## fluorine adatom on amorphous Al₂O₃ with a surface OH density of 7.2 per nm², areal density of adsorbates: 0.90 nm⁻²
r2SCAN+rVV10 results
remark: one small patch, and a learned potential made the glass; the surface is metastable, as it has a lower form; a bond of the surface opens
shortest bond from adsorbate F to surface Al: 1.67 angstrom

## gas-phase reaction Ru(C2H5)Cp(CO) + C6H5OH → RuH(OC6H5)(C2H5)Cp(CO), second reactant: a molecular model of a phenolic hydroxyl; surface modeled: an oxidised carbon mask, or a resist
ωB97X-D3(BJ) results
ΔS‡ (298 K, 1 bar, singlet path, vs. separated reactants): -186.2 J/(mol K)
vibrational zero-point component of Δ‡H on the singlet PES referenced to the separated reactants: -4.1 kJ mol⁻¹

## a-SiO₂ terminated by OH at an areal density of 4.1 nm⁻², loss peak (mostly the O-H stretch of OH bonded to Si) in the infrared difference spectrum (after less before, reacting groups only, field normal to the surface, 20 cm-1 line width) of the step O-H* + HfCl4 → O-HfCl3* + HCl, 1.5 nm² per periodic cell
r2SCAN+rVV10 results
remark: such values missed their lab check in r2SCAN+rVV10; one small patch, and a learned potential made the glass; the product may have lower forms
vibrational frequency in the harmonic approximation: 3850 1/cm

## gas-phase ion-pair formation e⁻ + Zn(SiMe3) → Zn⁺ + SiMe3⁻ + e⁻
B2GP-PLYP-D3(BJ)//ωB97X-D3(BJ) results
remark: not checked against measurements
0 K thermochemical threshold energy: 9.10 eV